Computed values

We ran PBEsol on a (10$\bar{1}$0) slab of SrPt$_{2}$CuSi$_{2}$ (~11 Å thick, indexed on the ordered crystal's axes, outermost Pt replaced by Co) and found that its magnetic moment is 0.1 μB/atom.
When a (110) slab of La$_{2}$Ti$_{2}$O$_{7}$ (~12 Å thick, indexed on the ordered crystal's axes, outermost O replaced by S) is calculated with LDA+SOC, the calculated band gap is 3.0 eV.
We ran r2SCAN on Sc$_{2}$CoGa (110) (Fm$\bar{3}$m) (6.8 Å thick film) (remark: not the ground state; doubtful: it includes the strain energy of another functional's geometry) and found that its E$_{surf}$ is 1.6 J/m².
When Al$_{5}$GaP$_{4}$As$_{2}$ (Cm) is calculated with HSE06, the calculated band gap is 2.1 eV.
When ScAlGe (P4/nmm) is calculated with HSE06, the calculated band gap is 0.0 eV.
When V$_{3}$W$_{5}$ (110) (P4/mmm) (6.5 Å thick film) is calculated with HSE06, the vacuum work function is 5.0 eV.
We ran PBEsol+SOC on a (0001) slab of NbAu$_{4}$ (thickness ≈ 12 Å, indexed as {111} in the underlying cubic cell, Ag substituted for the outermost Au) and found that its density of states N(E) averaged over approximately E$_{F}$ ± 0.2 eV is 0.507 states/eV per atom.
When NiCu$_{2}$Al (100) (I$\bar{4}$m2) (5.4 Å thick film) is calculated with EAM (force field), the E$_{surf}$ is 1.5 J/m².
When neutral V$_{In}$ (next to 6 Ag and 6 In) in Au$_{3}$Ag$_{7}$In$_{2}$ (P3m1) (48 atoms/cell) is calculated with r2SCAN, the density of states N(E) averaged over approximately E$_{F}$ ± 0.4 eV is 0.288 states/eV per atom.
When Bi substituting for W (next to 1 S and 5 Se) in TaW3S3Se5 (P1) (1 in 6) is calculated with LDA (remark: doubtful: it includes the strain energy of another functional's geometry), the substitutional energy is 5.0 eV.
When ordered InAs$_{0.2}$Sb$_{0.8}$ (010) (Imm2) (11.4 Å thick film) is calculated with PBEsol, the ionization potential (IP) is 4.6 eV.
We ran r2SCAN on LaNiSb (P63/mmc) and found that its density of states N(E) averaged over approximately E$_{F}$ ± 0.4 eV is 0.511 states/eV per atom.
When CdHg$_{5}$S$_{2}$Se$_{2}$Te$_{2}$ (C2) is calculated with PBEsol (remark: doubtful: it relaxed to a cell whose proportions differ from the given one's by over 8%), the alloy formation enthalpy from the Imm2 parent compounds Cd$_{3}$SSeTe and Hg$_{3}$SSeTe is -7.024 meV atom⁻¹.
We ran HSE06 on Ga$_{Ti}$ in Ti$_{4}$Co$_{7}$Ge$_{6}$ (Im$\bar{3}$m) (1-in-8 replacement) and found that its density of states N(E) averaged over approximately E$_{F}$ ± 0.4 eV is 0.553 states/eV per atom.
When B1 CeSb (001) (9.4 Å thick film) is calculated with PBEsol, the magnetic moment is 0.4 μB/atom.
We ran r2SCAN on O$_{B}$ in LuFe$_{4}$B (P6/mmm) (1-in-6 replacement) and found that its density of states N(E) averaged over approximately E$_{F}$ ± 0.4 eV is 0.477 states/eV per atom, its electron spin polarization in an energy window around E$_{F}$ is -27.54 %, its cell spin magnetic moment is 52.73 μ_B and its maximum local spin moment is 2.775 μ_B.